| Crystal | Space group | System | Theory | Result |
|---|---|---|---|---|
| NbW2TiC4 | Cmm2 | - | DFT-r2SCAN | volume per atom 10.8 Å³/atom |
| trigonal HfZrSnSe₆ | P312, no. 149 | -1% biaxial strain in the (0001) plane | HSE06+D3(BJ) | computed energy gap 0.38 eV |